Formula; Case; Method; Remark; Result
pristine W(110); "tetrakis(ethylmethylamido)hafnium adsorbed on a full inhibitor layer of bis(dimethylamino)dimethylsilane (bound by SiMe2(NMe2)2 → SiC4H12N* + C2H6N*; 1.3 per nm²), less one molecule per cell,, supercell area of 1.48 nm²"; r2SCAN+rVV10; -; "shortest distance from the molecule's N to the surface's W 2.27 Å; shortest distance from the molecule's Hf to the surface's W 3.08 Å; height of the precursor's Hf above the undisturbed layer's top heavy atom -0.6 Å; net Bader charge of the adsorbed molecule -0.29 e"
aqueous conversion of [MoO3(H3SiO4)]⁻ (tetrahedral, singlet, ligand bound by 1 O, protonated at O ×3) to [MoO3(H3SiO4)(H2O)]⁻ (trigonal bipyramidal, singlet, ligand bound by 1 O, protonated at O ×3); "balanced by liquid water; ligand, in any protonation state: silicate"; ωB97M-V/SMD//B3LYP-D4 with 12 explicit outer waters and a learned potential's vibrations; "not checked against measurements; unsure by about 10 kJ/mol"; standard Gibbs energy change at 25 °C 1.0 kJ/mol
silicon; niobium interstitial, charge +2, spin 3/2, about Td symmetry, nucleus: Si with 4 Si at 2.35 to 2.44 Å and 1 Nb at 2.79 Å, 2.79 Å from the atom with the most spin, mean of 6 alike; DD-PBE0 on HSE06 geometries; sensitive to the k-mesh; net spin on the atom (in its Voronoi cell) 0.123 electrons
m-hafnium dioxide; fluorine–vacancy defect pair (F_{O}–V_{O}), 4-fold Hf-coordinated O site (mean distance 2.20 Å) and 3-fold Hf-coordinated O site (mean distance 2.08 Å), total magnetic moment 0 μB for q = -1 and 1 μB for q = -2; r2SCAN; "a lower electronic state was found; one charge would lose its carrier to a band; such energies were too low in their lab check"; vertical photoionization energy (electron release from charge -2) 0.54 eV